## hexagonal gallium(III) nitride, Ge dopant on a Ga site, defects of charge +1 at 1×10²⁰ cm⁻³, no scattering by free electrons or holes, mean over crystal directions
r2SCAN + T-matrix and Boltzmann transport results
remark: this method missed its lab check on dopants that give free carriers; the defect's scattering is probably a little low
κL (300 K, boundary MFP 20 nm): 20.1 W/m-K
κL (300 K, boundary MFP 100 nm): 55.6 W/m-K
κL (300 K, boundary MFP 1000 nm): 127 W/m-K

## gas-phase bond fission of GeHBr yielding GeBr + H
B2GP-PLYP-D3(BJ)//ωB97X-D3(BJ) results
remark: not checked against measurements
BDE(0 K): 2.68 eV

## isolated Mn⁰–Os⁰ atom pair, lowest state found, referenced to the free atoms
scalar-relativistic r2SCAN results
remark: not checked against measurements; lacks spin-orbit coupling, which matters here
interaction potential at an internuclear distance of 1.6 Å: 2.189 eV
interaction potential at an internuclear distance of 1.8 Å: -0.557 eV
interaction potential at an internuclear distance of 2 Å: -1.623 eV

## interstitial H in amorphous Ga-Zn oxide (Ga:Zn = 1:5), 150-atom sample no. 3, Fermi level at the conduction band minimum, against ½H2
HISS results
remark: a learned potential made the glass; not checked against measurements
formation energy E^f[X^q] of the lowest-energy site, q = +1: -0.42 eV
lowest formation energy over sites at charge -1, considering only hydride configurations at -1: 0.14 eV
defect formation energy at the lowest-energy site (q = -1, OH beside two trapped electrons): 0.04 eV

## a-Al2O3-coated a-InGa3Zn2O8, O atom (bonded to 3 Al at 1.74 to 1.99 Å; 2.5 Å from the defect's centre; 5.3 Å into the amorphous Al2O3 from the interface) at an O vacancy (charge +2; 5.2 Å into the amorphous Al2O3 from the interface) in a stack
HSE06 hybrid DFT results
remark: one small model of the interface
ground-state intrinsic atomic orbital (IAO) charge on the oxygen atom: -0.88 e

## Cu (111), bare, reaction PhPO3H2 → C6H6O3P* + H* (by O-H scission; PhPO3H2 = phenylphosphonic acid), cell footprint 0.88 nm²
r2SCAN+rVV10 results
Bader charge of the reacting Cu atom at the transition state: 0.03 e
Bader charge of the reacting O atom at the transition state: -1.44 e
Bader charge of the reacting H atom at the transition state: 0.12 e

## Ba-doped polar orthorhombic ZrO2 (Pca2₁) with Ba on 6.25% of cation sites and charge-compensating vacancies on 3.12% of O sites, (111) film, equibiaxial strain +2%, one SQS realization, cell contents Zr30Ba2O62
r2SCAN+rVV10 results
remark: not checked against measurements; the polar phase is strongly distorted
calculated energy gap (counting any defect levels): 4.11 eV

## amorphous mixed oxide of indium, gallium and zinc in the atomic proportions 1:1:2, In atom (neighbours O at 2.11, 2.12, 2.13, 2.21 and 2.32 Å; nearest metal Zn at 3.10 Å; 2.49 Å from the defect) at an O vacancy (charge +1; the missing O was bonded to 2 In and 2 Zn; nearest metals Zn at 1.8 Å, In at 2.2 Å, In at 2.5 Å, Zn at 2.6 Å and Ga at 3.3 Å)
HSE06 on r2SCAN geometries results
remark: not checked against measurements; a learned potential made the glass; this method's Ga and In couplings were 30 to 70% too small in two measured radicals; the isotropic part lacks core polarization; this form is never the stable one in HSE06
a_iso(¹¹⁵In): 439 MHz
¹¹⁵In hyperfine coupling tensor principal component (smallest in magnitude): 423 MHz
A_mid(¹¹⁵In) (hyperfine principal value of intermediate magnitude): 425 MHz
A_max(¹¹⁵In) (hyperfine principal value of largest magnitude): 470 MHz